At the TASK level, a Si vacancy with added H near the interface of SiO2 on the polar faces of 4H-SiC (3.2 Å into the 4H-SiC from interface 1, the Si face, (0001), of 4H-SiC against SiO2) (remark: one site in one model; shallow levels aren't counted; the passivant doesn't stay bonded at the defect; the defect moves or rebonds away from this site; a broken-symmetry spin state) shows a stable charge with the Fermi level at the VBM of 4H-SiC of 3 e and a stable charge with the Fermi level at the CBM of 4H-SiC of -3 e.